Formula; Space group; System; Theory; γ_surf [J/m^2]
CeMnFeB6; Imm2; (130) surface; r2SCAN; 2.3
Fe8Nb3Zr(10-12) slab; P3m1; -; r2SCAN; 2.6
AgSbTe; P-1; (120) surface; r²SCAN+rVV10; 0.4
Ti2GaSbO8(010) slab; Immm; -; r2SCAN; 1.1
CdIn2SnBi4; I-42m; (001) surface; r²SCAN+rVV10; 0.5
Ti2VGa; Cmcm; (110) surface; r2SCAN; 1.9
NiAs-type manganese monoxide(20-23) slab; -; -; r²SCAN+U; 1.1
LaMoN3; P31c; (10-12) surface; r2SCAN; 1.0